Task: estimate the r²SCAN+rVV10 result for CuIn3Sb2Te2 (space group P-4m2).
Answer: density 5.84 g/cm³, energy above competing phases 13 meV/atom and cohesive energy 3.09 eV/atom

Q: What does GGA-PBEsol give for hexagonal palladium monotelluride?
A: The density is 9.24 g/cm³, the energy above competing phases is 2 meV/atom and the states at Fermi level is 0.52 per eV per atom.
Measurements on PdTe (P63/mmc) find a density of 9.18 g/cm³ (kotulskite, nickeline type).

Q: What does r²SCAN give for Mn3Co4Si (space group R-3m)?
A: The density is 7.97 g/cm³, the energy above competing phases is 36 meV/atom, the cohesive energy is 4.45 eV/atom and the states at Fermi level is 0.54 per eV per atom.

Q: What does r²SCAN+rVV10 give for Cu3HgI3 (space group C2/m)?
A: The density is 6.04 g/cm³, the energy above competing phases is 113 meV/atom and the cohesive energy is 2.58 eV/atom.